Calculated properties

* (001) facet of monoclinic-phase HfO2, fluorinated to 7.6 bridging F per nm², surface Hf atom (bonded to 4 O and 2 F, and to C of the adsorbate; 1.1 Å below the adsorbate-free surface's top heavy atom) beside intact adsorbed CO, coverage 0.95 per nm²: PBEsol ΔSCF on r²SCAN+rVV10 geometries (remark: its lab check passed, but had no case like this; one of several forms of this termination; the surface is metastable, as it has a lower form; its calibration, in a metal, may not carry over; less sure for a transition metal in a compound) Hf 4f7/2 core ionization energy (relative to the vacuum level of the surface with no adsorbate, calibrated using one experimental peak) 22.30 eV